Simulation summary

## TiNbHf2O8 [P-42m], biaxially strained by -1.5% in the (001) plane
DFT (PBEsol) results
remark: doubtful
electronic DOS in a window of about ±0.4 eV centered on the Fermi energy: 0.379 states/eV per atom

## ReW2S6O3 [Cmmm]
PET-OMat-S (machine-learned potential) results
lowest zone-center optical phonon frequency (negative if imaginary): -177.0 cm⁻¹

## ordered Si0.125Ge0.875 [P-43m]
PET-OMAD-S (machine-learned potential) results
Hill-averaged shear modulus GH: 40.78 GPa
modulus of elasticity (Hill average): 101.8 GPa
elastic stiffness constant C11: 106.4 GPa
elastic stiffness constant C12: 47.49 GPa
elastic stiffness constant C44: 50.69 GPa

## Ag3InO2 [R-3m], external pressure of 7.5 GPa
SevenNet-0 (machine-learned potential) results
mean atomic volume: 17 A^3/atom

## Fe3CoPt3Ni5 [Pmm2]
optB86b-vdW results
mean atomic volume: 12 A^3/atom

## ordered MgS0.5Se0.5 [R3m]
CHGNet 0.3.0+D3(BJ) (machine-learned potential) results
Hill-averaged shear modulus GH: 4.93 GPa
modulus of elasticity (Hill average): 14.25 GPa
elastic stiffness constant C11: 48.61 GPa
elastic stiffness constant C12: 38.68 GPa
elastic stiffness constant C13: 39.61 GPa
elastic stiffness constant C33: 71.07 GPa

## Ni2Ru3Co3 [Pmm2]
DFT (PBEsol) results
formation energy per atom: 0.1 eV per atom

## tetragonal perovskite TaRbO3 [P4mm]
DFT (PBEsol) results
computed band-gap energy: 2.0 eV

## LiSbSe2, sheet, biaxially strained in plane by +1%
DFT (PBEsol) results
strain energy per atom: 1.816 meV per atom
average in-plane stress σ2D (+ tensile, − compressive): 1.501 N/m

## NiPtGeSi [P2_1/m], biaxially strained by -1.5% in the (100) plane
DFT (PBE) results
electronic DOS in a window of about ±0.2 eV centered on the Fermi energy: 0.330 states/eV per atom
strain energy per atom: 3.900 meV per atom
mean biaxial stress (tension positive): -2.834 GPa

## GaB3N2P2 [P-6m2], in the AlB3N2P2 lattice
rev-vdW-DF2 results
computed direct band gap: 0.662 eV

## Ba2TiSnO6 [P4/mmm]
PBE+U results
computed direct band gap: 2.216 eV